Crystal, Case, Theory, Remark, Stable charge with the Fermi level at the VBM of amorphous InGaZn4O7 [e], Stable charge with the Fermi level at the CBM of amorphous InGaZn4O7 [e]
an O vacancy with added N near the interface of amorphous HfO2 on amorphous InGaZn4O7, 0.6 Å into the amorphous InGaZn4O7 from interface 1, r2SCAN meta-GGA, one site in one model; shallow levels aren't counted, 1, -1
O vacancy near the amorphous Al2O3/amorphous InGaZn4O7 interface, "d = 6.4 Å from interface 1 into a-InGaZn4O7, first shell 1 Ga / 1 In / 2 Zn", r2SCAN meta-GGA, one site in one model; shallow levels aren't counted; a lower structure may be missing, 2, 0.00